Computed values

Task: estimate the HSE06 result for CrCoO$_{3}$ in R-3.
Answer: net moment 0.60 μB/atom